{"compound": "CuAuMg6Zn4", "space_group": "Imm2, No. 44", "method": "r2SCAN meta-GGA", "remark": "doubtful: the cell and its end members may not have kept one structure", "mixing enthalpy with respect to Amm2 AuMg3Zn2 and Amm2 CuMg3Zn2 [meV per atom]": 6.461}